Simulation summary

amorphous InGaZnO4 of low density (5.53 g/cm³), O atom (bonded to 1 In, 1 Ga and 1 Zn; 3.05 Å from the defect) at interstitial H (charge -1; as H on metal; nearest metals Ga at 1.6 Å, Zn at 2.0 Å, Ga at 2.6 Å, Zn at 3.1 Å and In at 3.2 Å) | DFT-r2SCAN (remark: such values missed their lab check; a learned potential made the glass; usually not the lowest form at this charge) | ¹⁷O QCC (C_Q): 5.49 MHz | quadrupolar asymmetry parameter η_Q: 0.35